Simulation summary

When In2Au3Ge (Cmc2_1, orthorhombic) is calculated with r²SCAN, the average QTAIM charge of Au is -0.67 e, the average QTAIM charge of In is 0.76 e and the average QTAIM charge of Ge is 0.48 e. When SrCaZn2Ga2 (P-3m1) is calculated with r²SCAN, the average QTAIM charge of Sr is 1.37 e, the average QTAIM charge of Ca is 1.32 e, the average QTAIM charge of Zn is -0.52 e and the average QTAIM charge of Ga is -0.82 e.